CH3NH* → CH3* + NH* on Al-terminated Ni2Al3(10-11)
functional: rev-vdW-DF2
C-N distance in the transition state (breaking bond): 2.14 Å
magnitude of the transition state's imaginary frequency (rigid slab): 554 cm-1
net Bader charge on the adsorbate in the transition state: -1.43 e
zero-point correction to the forward barrier: -0.17 eV